Computed values

Formula & Symmetry & Functional & Result \\
\hline
C$_{10}$H$_{8}$BrNO$_{2}$ & P$\bar{1}$, no. 2 & r²SCAN+rVV10 & energy above the convex hull 243 meV per atom; cohesive energy 5.11 eV per atom; mass density 1.86 g/cm³ \\
Ca$_{6}$InPt$_{2}$ & Immm, no. 71 & r2SCAN & spin contribution to the total magnetic moment with SOC 0.71 μB per formula unit \\
AgCa$_{2}$GeSi$_{2}$ & Fmmm, no. 69 & r2SCAN & electron occupation of the 4d subshell per silver atom 9.8; silver 4d band centre (filled states only, Fermi level at zero) -5.86 eV; electron occupation of the 4s subshell per germanium atom 1.4; germanium 4s band centre (filled states only, Fermi level at zero) -9.26 eV; electron occupation of the 4p subshell per germanium atom 3.6; germanium 4p band centre (filled states only, Fermi level at zero) -3.13 eV \\
Co$_{2}$LaNi$_{3}$ & Pmma, no. 51 & r2SCAN & average Bader volume of La 19.5 Å^3; average Bader volume of Co 12.6 Å^3; average Bader volume of Ni 13.9 Å^3 \\
Br$_{8}$NaRb$_{4}$Tl$_{3}$ & R$\bar{3}$m, no. 166 & r²SCAN+rVV10 & energy above the convex hull 32 meV per atom; cohesive energy 3.00 eV per atom; mass density 4.56 g/cm³; DFT+SOC formation energy -1.509 eV per atom \\
CHfInZr$_{2}$ & P4/mmm, no. 123 & r2SCAN & density of states at the Fermi level 0.46 per eV per atom \\
Au$_{9}$Bi$_{2}$Ca & P6$_{3}$/mmc, no. 194 & r2SCAN & unscreened Drude plasma frequency ħω_p 3.32 eV; lowest bulk plasmon energy 10.77 eV; localized surface plasmon resonance quality factor −ε$_{1}$/ε$_{2}$ at 633 nm 0.12; solar absorptance of an opaque sample 39 %; T$_{lum}$ (film thickness 10 nm) 24 %; hyperbolic bandwidth 0.00 eV \\
Ti3Rh & Pm-3n & r2SCAN & real part of the relative permittivity at 633 nm -13; imaginary permittivity ε″ at 633 nm 28 \\
PtSTe$_{2}$Y$_{4}$ & P2/m, no. 10 & r²SCAN+rVV10 & principal EFG component V$_{zz}$ at the S site -1.07 ×10²¹ V/m²; η of the EFG at S 0.06; size of the S NMR quadrupolar coupling C$_{Q}$ 1.80 MHz; highest S NQR frequency 0.899 MHz \\
MoO$_{6}$Sr$_{3}$ & P2$_{1}$/c, no. 14 & r2SCAN & E$_{form}$ -2.9 eV per atom \\
C$_{10}$H$_{10}$BaO$_{8}$S$_{2}$ & C2/c, no. 15 & r²SCAN+rVV10 & B/G 2.67; speed of sound (longitudinal) 4.17 km s⁻¹; speed of sound (transverse waves) 2.08 km s⁻¹; Debye sound velocity v$_{D}$ 2.34 km s⁻¹; Debye temp. 319 K; minimum phonon thermal conductivity 0.98 W/m·K \\
CCaK$_{2}$O$_{8}$Si$_{2}$ & P6$_{3}$22, no. 182 & r2SCAN & average net Bader charge per K atom 0.87 e; average net Bader charge per Ca atom 1.64 e; average net Bader charge per Si atom 3.33 e; average net Bader charge per C atom 2.35 e; average net Bader charge per O atom -1.55 e \\
AlCs4SbCl12 & P4/mmm & r²SCAN+rVV10 & shortest Al–Cl bond length 2.35 Å; shortest Sb–Cl bond length 2.39 Å; shortest Cs–Cl bond length 3.46 Å \\
Al$_{2}$Sc$_{3}$Zn & P4/mmm, no. 123 & r2SCAN & plasma energy ħω_p 3.39 eV; square root of the mean-square Fermi velocity 4.13 ×10⁵ m/s; bulk resistivity × electron mean free path 19.2 ×10⁻¹⁶ Ω m²; lowest free-carrier plasma energy 2.80 eV; highest plasma frequency ω$_{p}$ in any direction 3.65 eV; product of bulk resistivity and mean free path (ρ$_{0λ}$) along the optimal axis 16.6 ×10⁻¹⁶ Ω m² \\
O$_{12}$P$_{4}$W & C2/c, no. 15 & r²SCAN+U & B$_{0}$ 54 GPa \\
Al$_{3}$Mn$_{4}$ & C2/m, no. 12 & r2SCAN & C$_{44}$ 74.1 GPa; C$_{55}$ 54.8 GPa; C$_{66}$ 105 GPa; C$_{15}$ 18.3 GPa; C$_{25}$ -10.4 GPa; C$_{35}$ -8.7 GPa \\